Q: What does HSE06 ΔSCF on r²SCAN geometries give for K at the Sn position in alpha-stannous oxide [P4/nmm, No. 129] (charge -1, atom: O with 3 Sn at 2.13 to 2.15 Å and 1 K at 2.61 Å, 2.6 Å from the defect) (remark: such values missed their lab check)?
A: The EB(O 1s) − EB(O 1s, perfect crystal) is -0.55 eV.

Q: What does HSE06 ΔSCF on r²SCAN geometries give for an O atom (neighbours Ga at 1.81 Å (which has 4 O), Zn at 1.99 Å (4 O), In at 2.17 Å (5 O); 2.47 Å from the defect) at an O vacancy (charge +2; the missing O was bonded to 2 In, 1 Ga and 1 Zn; nearest metals Zn at 2.3 Å, In at 2.5 Å, In at 2.7 Å, Ga at 2.9 Å and In at 3.1 Å) in amorphous phase of In-Ga-Zn-O with 3:1:1 cation stoichiometry (remark: not checked against measurements; a learned potential made the glass; without the cell's charged background, about 0.2 eV higher per unit of positive charge)?
A: The O 1s core-level shift (CLS) from the mean O binding energy in the pristine film is 0.33 eV.

Q: What does PBEsol ΔSCF on HSE06 geometries give for an O atom (bonded to 1 Si at 1.53 Å; 0.0 Å from the defect's centre; 5.4 Å into the amorphous SiO2 from the interface) at an O dangling bond (backed by one Si) (charge -1; 5.4 Å into the amorphous SiO2 from the interface) in a stack of SiO2/Si(001) stack compressed biaxially by 1.5% (remark: atoms' shifts narrowly missed their lab check; one small model of the interface)?
A: The oxygen 1s binding energy minus its average over the interior of the amorphous SiO2 lacking the defect is -5.23 eV, the ΔE_init(O 1s) relative to the mean binding energy inside defect-free a-SiO2 is -4.62 eV and the screening contribution to the O 1s binding-energy shift with respect to the average inside the a-SiO2 without the defect is -0.61 eV.

Task: estimate the r²SCAN ΔSCF result for an O atom (of a hydroxyl; neighbours In at 2.23 Å (which has 5 O), In at 2.27 Å (6 O), In at 2.42 Å (6 O); H at 0.993 Å; 0.99 Å from the defect) at interstitial H (charge -1; as a hydroxyl; nearest metals In at 2.6 Å, In at 2.7 Å, In at 2.7 Å, In at 2.8 Å and In at 2.9 Å) in amorphous In2O3 (remark: a learned potential made the glass; it may ionize in a larger cell; metals trap two of the electrons, and in HSE06 such forms are almost never as stable as charge +1; includes a lasting rearrangement of the glass; without the cell's charged background, about 0.2 eV higher per unit of positive charge).
Answer: O 1s core-level shift (CLS) from the mean O binding energy in the pristine film 0.63 eV

Task: estimate the PBEsol ΔSCF on r²SCAN geometries result for an O vacancy defect paired with F at the O position in ZrSiO4 (zirconium orthosilicate) [I41/amd, No. 141] (charge +3, atom: O with 2 Si at 1.69 to 1.72 Å and 2 Zr at 2.38 to 2.53 Å, 1.7 Å from the defect) (remark: such values missed their lab check).
Answer: EB(O 1s) − EB(O 1s, perfect crystal) 2.78 eV

Task: estimate the r²SCAN ΔSCF result for an O atom (of a hydroxyl; neighbours In at 2.09 Å (which has 6 O), Ga at 2.15 Å (5 O), In at 2.29 Å (6 O); H at 0.978 Å; 0.98 Å from the defect) at interstitial H (charge +1; as a hydroxyl; nearest metals Ga at 2.5 Å, In at 2.6 Å, Ga at 2.7 Å, In at 2.9 Å and Ga at 2.9 Å) in amorphous phase of In-Ga-Zn-O with 2:3:1 cation stoichiometry (remark: a learned potential made the glass; without the cell's charged background, about 0.2 eV higher per unit of positive charge).
Answer: O 1s core-level shift (CLS) from the mean O binding energy in the pristine film 1.47 eV

Task: estimate the HSE06 ΔSCF on r²SCAN geometries result for an O atom (neighbours In at 2.09 Å (which has 4 O), In at 2.12 Å (5 O), Zn at 2.17 Å (4 O), In at 2.18 Å (5 O); 2.32 Å from the defect) at an O vacancy (charge +2; the missing O was bonded to 2 In, 1 Ga and 1 Zn; nearest metals Ga at 2.1 Å, Zn at 2.4 Å, In at 2.4 Å, In at 2.7 Å and Ga at 3.0 Å) in amorphous phase of In-Ga-Zn-O with 2:1:2 cation stoichiometry (remark: not checked against measurements; a learned potential made the glass; includes a lasting rearrangement of the glass; without the cell's charged background, about 0.2 eV higher per unit of positive charge).
Answer: O 1s core-level shift (CLS) from the mean O binding energy in the pristine film 0.54 eV

Task: estimate the r²SCAN ΔSCF result for an O atom (neighbours Ga at 1.89 Å (which has 4 O), Zn at 1.92 Å (3 O), Zn at 2.06 Å (4 O), Zn at 2.29 Å (4 O); 2.72 Å from the defect) at an O vacancy (charge +2; the missing O was bonded to 1 Ga and 3 Zn; nearest metals Zn at 2.0 Å, Zn at 2.4 Å, Zn at 2.6 Å, Ga at 2.6 Å and Zn at 3.0 Å) in a-GaZnO (Ga:Zn = 1:5) (remark: not checked against measurements; a learned potential made the glass; without the cell's charged background, about 0.2 eV higher per unit of positive charge).
Answer: O 1s core-level shift (CLS) from the mean O binding energy in the pristine film 0.49 eV

Q: What does CCSD(T) with a fixed core hole on r²SCAN+rVV10 geometries give for an O atom (bonded to C) of gaseous acetone (isolated molecule)?
A: The O 1s XPS peak shift in binding energy, referenced to O with 2 bonded H neighbours in H2O vapour is -1.83 eV.

Task: estimate the r²SCAN ΔSCF on HSE06 geometries result for an O atom (bonded to 2 Si at 1.63 to 1.64 Å with an angle of 143°; 4.3 Å from the defect's centre; 0.6 Å into the amorphous SiO2 from the Si0.75Ge0.25/SiO2 interface at the channel's upper face) at a Si vacancy with added H (charge 0; spin moment 1 μB; 2.7 Å into the Si0.75Ge0.25 from the Si0.75Ge0.25/SiO2 interface at the channel's upper face) in a stack of HfO2/SiO2/strained-Si0.75Ge0.25(001) stack (Si in-plane lattice parameter) (remark: atoms' shifts narrowly missed their lab check; one small model of the interface; the alloy is an ordered stand-in; the mean of any spin-split line).
Answer: defect-induced shift in the O 1s binding energy of the same atom -0.01 eV

Q: What does LAK ΔSCF on r²SCAN geometries give for an O atom (neighbours In at 2.07 Å (which has 5 O), In at 2.14 Å (5 O), In at 2.17 Å (6 O), In at 2.64 Å (6 O); 2.57 Å from the defect) at an O vacancy with one H 2.8 Å away (charge -1; as H on metal; the missing O was bonded to 3 In; the metals nearest to the vacant site are In at 1.5 Å, In at 1.9 Å, In at 2.3 Å, In at 2.8 Å and In at 3.4 Å) in amorphous In-Zn oxide (In:Zn = 5:1) (remark: not checked against measurements; a learned potential made the glass; metals trap two of the electrons, and in HSE06 such forms are almost never as stable as charge +1; without the cell's charged background, about 0.2 eV higher per unit of positive charge)?
A: The O 1s core-level shift (CLS) from the mean O binding energy in the pristine film is -0.32 eV.

Task: estimate the HSE06 ΔSCF on r²SCAN+rVV10 geometries result for an O atom (bonded to Mo, and to Si of the surface; O-Mo 1.89 Å, O-surface Si 1.68 Å) of intact adsorbed MoO2Cl2 on bare Si(100), with buckled dimers (p(2×2)) (coverage 0.85 per nm²) (remark: not checked against measurements; at best metastable, as a reacted form is lower; less sure, as electrons probably drifted into a level that the hole pulls down).
Answer: chemical shift ΔEb of the oxygen 1s binding energy relative to oxygen bonded to molybdenum in MoO2Cl2 vapour -2.24 eV

Task: estimate the r²SCAN ΔSCF result for an O atom (neighbours In at 2.05 Å (which has 4 O), In at 2.06 Å (5 O), In at 2.15 Å (6 O); 3.3 Å from the defect) at an O vacancy (charge +2; the missing O was bonded to 4 In; nearest metals In at 2.3 Å, In at 2.5 Å, In at 2.7 Å, In at 2.8 Å and Zn at 3.1 Å) in a-InZnO (In:Zn = 1:1) (remark: not checked against measurements; a learned potential made the glass; includes a lasting rearrangement of the glass; without the cell's charged background, about 0.2 eV higher per unit of positive charge).
Answer: O 1s core-level shift (CLS) from the mean O binding energy in the pristine film 0.26 eV

Task: estimate the r²SCAN ΔSCF result for an O atom (neighbours Ga at 1.84 Å (which has 4 O), Ga at 1.84 Å (4 O), Zn at 2.06 Å (4 O); 2.35 Å from the defect) at an O vacancy (charge +2; the missing O was bonded to 3 Ga and 1 Zn; nearest metals Zn at 2.3 Å, Ga at 2.4 Å, Ga at 2.5 Å, Ga at 2.6 Å and Ga at 3.2 Å) in a-GaZnO (Ga:Zn = 5:1) (remark: not checked against measurements; a learned potential made the glass; includes a lasting rearrangement of the glass; without the cell's charged background, about 0.2 eV higher per unit of positive charge).
Answer: O 1s core-level shift (CLS) from the mean O binding energy in the pristine film 0.25 eV

Q: What does r²SCAN ΔSCF on HSE06 geometries give for an O atom (bonded to 3 Si at 1.75 to 1.76 Å; 4.2 Å from the defect's centre; 3.1 Å into the amorphous SiO2 from the interface at the Si face (0001) of 4H-SiC) at an O vacancy (charge +2; 5.4 Å into the amorphous SiO2 from the interface at the C face (000-1) of 4H-SiC) in a stack of nitrided SiO2 on the polar faces of 4H-SiC (remark: atoms' shifts narrowly missed their lab check; one small model of the interface; not converged with the cell's size)?
A: The defect-induced shift in the O 1s binding energy of the same atom is 2.65 eV.

Q: What does LAK ΔSCF on r²SCAN geometries give for an O atom (neighbours Ga at 1.87 Å (which has 4 O), Ga at 1.89 Å (5 O), Ga at 2.14 Å (6 O)) in amorphous phase of In-Ga-Zn-O with 1:4:1 cation stoichiometry (sample 6, generated by quenching, no defect introduced) (remark: not checked against measurements; a learned potential made the glass)?
A: The O 1s core-level shift (CLS) from the mean O binding energy in the pristine film is -0.47 eV.

Q: What does HSE06 ΔSCF on r²SCAN+rVV10 geometries give for an O atom (bonded to C, and to C of the surface) of intact adsorbed acetic acid on clean diamond(100)-(2×1) surface with symmetric dimers (at a coverage of 0.99/nm²) (remark: not checked against measurements; a lower magnetic state wasn't used; at best metastable, as a reacted form is lower)?
A: The chemical shift ΔEb of the oxygen 1s binding energy relative to oxygen bonded to carbon in AcOH vapour is -0.97 eV.

Q: What does PBEsol ΔSCF on r²SCAN+rVV10 geometries give for an O atom (bonded to C, and to 2 Co of the surface) of intact adsorbed tricarbonyl(1,3-cyclohexadiene)ruthenium on pristine cobalt (0001) substrate (at a coverage of 1.19/nm²) (remark: not checked against measurements)?
A: The core-level O 1s binding-energy shift (relative to O bonded to C in gaseous Ru(chd)(CO)3, after adding the adsorbate-free surface's work function) is -2.47 eV.

Q: What does r²SCAN ΔSCF give for an O atom (neighbours Ga at 1.88 Å (which has 4 O), Ga at 1.91 Å (4 O), Zn at 1.91 Å (3 O); 2.35 Å from the defect) at an O vacancy (charge +2; the missing O was bonded to 1 Ga and 3 Zn; nearest metals Ga at 2.1 Å, Zn at 2.2 Å, Zn at 2.3 Å, Zn at 2.4 Å and Zn at 3.7 Å) in a-GaZnO (Ga:Zn = 1:1) (remark: not checked against measurements; a learned potential made the glass; without the cell's charged background, about 0.2 eV higher per unit of positive charge)?
A: The O 1s core-level shift (CLS) from the mean O binding energy in the pristine film is 0.75 eV.

Q: What does r²SCAN ΔSCF on HSE06 geometries give for an O atom (bonded to 2 Si at 1.62 to 1.68 Å with an angle of 129°; 2.1 Å from the defect's centre; 5.3 Å into the amorphous Si4O5N2 from the other interface) at a Si dangling bond (backed by two N and one O) with added Cl (charge 0; 4.2 Å into the amorphous Si4O5N2 from the interface) in a stack of Si4O5N2/Si(001) (remark: atoms' shifts narrowly missed their lab check; one small model of the interface)?
A: The oxygen 1s binding energy minus its average over the interior of the amorphous Si4O5N2 lacking the defect is 0.50 eV.

Q: What does r²SCAN ΔSCF give for In at the Ga position paired with In at the Ga position in beta-gallium(III) oxide [C2/m, No. 12] (charge 0, on the Ga site with 6 O at 1.94 to 2.07 Å, atom: O with 3 Ga at 1.85 to 1.95 Å, 3.3 Å from the defect) (remark: such values missed their lab check)?
A: The ΔEB(O 1s) relative to the same site in the perfect lattice is 0.12 eV, the ΔEB(O 1s) relative to the perfect-crystal O site average is 0.24 eV, the initial-state O 1s binding-energy shift with respect to the corresponding site in the pristine crystal is 0.17 eV and the final-state contribution to the O 1s core-level shift relative to the same site in the perfect crystal is -0.05 eV.

Q: What does HSE06 ΔSCF give for an O atom (bonded to 3 Al at 1.75 to 1.97 Å; 5.6 Å into the amorphous Al2O3 from the interface) in a stack of a-Al2O3 on a-InGa3Zn2O8 (remark: atoms' shifts narrowly missed their lab check; one small model of the interface)?
A: The O 1s core-level shift with respect to the mean binding energy in the a-Al2O3 interior is 0.01 eV.

Q: What does HSE06 ΔSCF on r²SCAN geometries give for an O atom (neighbours In at 2.05 Å (which has 5 O), Zn at 2.07 Å (5 O), In at 2.07 Å (6 O), Zn at 2.31 Å (4 O); 2.65 Å from the defect) at interstitial H (charge -1; as H on metal; nearest metals Zn at 1.7 Å, Zn at 1.8 Å, In at 2.9 Å, Zn at 3.0 Å and Zn at 3.2 Å) in a-InZnO (In:Zn = 1:2) (remark: not checked against measurements; a learned potential made the glass; usually not the lowest form at this charge; without the cell's charged background, about 0.2 eV higher per unit of positive charge)?
A: The O 1s core-level shift (CLS) from the mean O binding energy in the pristine film is -0.12 eV.

Task: estimate the LAK ΔSCF on r²SCAN geometries result for an O atom (neighbours Ga at 1.89 Å (which has 4 O), Ga at 1.93 Å (3 O), Zn at 2.02 Å (5 O), In at 2.35 Å (5 O); 2.51 Å from the defect) at an O vacancy holding one H (charge +1; as H on metal; the missing O was bonded to 2 In, 1 Ga and 1 Zn; nearest metals Ga at 1.9 Å, Zn at 2.1 Å, In at 2.3 Å, In at 2.7 Å and In at 3.2 Å) in amorphous phase of In-Ga-Zn-O with 3:2:1 cation stoichiometry (remark: not checked against measurements; a learned potential made the glass; without the cell's charged background, about 0.2 eV higher per unit of positive charge).
Answer: O 1s core-level shift (CLS) from the mean O binding energy in the pristine film 0.43 eV